ScBr2Cl (C2/m) was studied in r²SCAN+rVV10, where its E_f equals -2.10 eV per atom.
tribarium diantimonide (Fddd, orthorhombic) was studied in HSE, where its E_f equals -1.10 eV per atom. Measurements on Ba3Sb2 (phase not stated) find a formation enthalpy of -733 kJ/mol.
Within r²SCAN, Tl2Zn3Se4 (Pmc2_1, orthorhombic) is found to have an E_f of -0.63 eV per atom.
BaGeSi (P2_1/m, monoclinic) was studied in r²SCAN, where its E_f equals -0.54 eV per atom.
Within r²SCAN, TlLaSn3Se5 (R3m) is found to have an E_f of -0.90 eV per atom.
Within r²SCAN+rVV10, cobalt sulfoantimonide (P2_13, cubic) is found to have an E_f of -0.39 eV per atom.
Within r²SCAN, Ta5W2Mo2B2 (Cmmm) is found to have an E_f of -0.40 eV per atom.
Within r²SCAN+U, Tl5V3O12 (Ia-3d) is found to have an E_f of -1.71 eV per atom.
Co4Sn3Sb6S3 (R-3, rhombohedral) was studied in r²SCAN, where its E_f equals -0.22 eV per atom.
CdZr4N6 (C2/m, monoclinic) was studied in GGA-PBEsol, where its E_f equals -1.36 eV per atom.
BaPdF4 (I4/mcm) was studied in r²SCAN+rVV10, where its E_f equals -2.85 eV per atom.
Within r²SCAN, RbTaTeO6 (Imma, orthorhombic) is found to have an E_f of -2.15 eV per atom.